Simulation summary

formula  symmetry  case  functional  remark  result
wurtzite AlN  -  +3% shear, axes [1-100] and [11-20]  r²SCAN  -  average nearest-neighbor distance ⟨d_NN⟩ 1.881 Å; shortest Al nearest-neighbour distance 1.881 Å; distance from Al to its farthest first-shell neighbor 1.899 Å
Ga3Al3TeSe2S3  P31m, No. 157  ε_biax = -1% in the (0001) plane  PET-OMat-S+D3(BJ) (machine-learned potential)  without LO-TO splitting  ω_max(Γ) 427 cm^-1
PdNiAgSn  I-4m2, No. 119  -  GGA-PBEsol  -  volumetric mass density 10.61 g/cc; average nearest-neighbor distance ⟨d_NN⟩ 2.711 Å; a 4.365 Å; lattice parameter c 6.434 Å; mean Ag-site bond distance (CN = 12) 2.836 Å
WZrSiGe  Pmm2, No. 25  -  LDA  doubtful: it includes the strain energy of another functional's geometry  E_form -0.2 eV per atom
SnGeBi2Te5  R3m, No. 160  uniaxial strain ∥ [1-100]: +0.8%  r2SCAN+rVV10  -  mean atomic volume 33 A^3/atom
Sr2ZnO3  Pnma, No. 62  ε_biax = -1% in the (100) plane  r²SCAN  without LO-TO splitting  ω_max(Γ) 532 cm^-1
MgHgZnS3  Cm  -  GGA-PBEsol  -  hole effective mass (harmonic mean over directions) 0.385 m0; isotropic shear modulus μ (Hill approximation) 21.03 GPa; Hill-averaged Young's modulus 56.89 GPa; Poisson's ratio ν_H in the Hill approximation 0.353; longitudinal wave velocity of the polycrystalline aggregate 4.380 km/s
Ga6P2AsSb3  P3m1  -  r²SCAN  -  lowest zone-center optical phonon frequency (negative if imaginary) 34.83 cm^-1; mean κ_lat (T = 300 K) 17.42 W/m·K; κ_ph(300 K) perpendicular to the c axis 20.50 W/m·K; orientation-averaged phonon thermal conductivity at 300 K for isotopically pure material 17.76 W/m·K